DFT results

crystal	symmetry	case	theory	result
Ge3Si	P-1, #2	-	mBJ	computed widest gap near the Fermi level 1.069 eV; computed gap between filled and empty levels 1.069 eV
Ca3BPO3	P6_3/mmc, #194	neutral phosphorus antisite on the boron site (P(B)), 48-atom simulation cell	HSE06	computed widest gap near the Fermi level 3.249 eV; computed gap between filled and empty levels 3.249 eV
InVO4	-	(001) film, about 7 Å thick	PBEsol	electron affinity 4.8 eV
Ga4SeS3	C2/m, #12	nanosheet, 2L	rVV10	electron affinity 4.5 eV